{"formula": "pre-perovskite lead titanium oxide", "sg": "#87", "xc": "DFT-PBEsol", "calculated lowest direct bandgap [eV]": 2.249}
{"formula": "tetragonal NbO6Rb2Ta", "sg": "#123", "xc": "optB88-vdW", "calculated lowest direct bandgap [eV]": 1.780}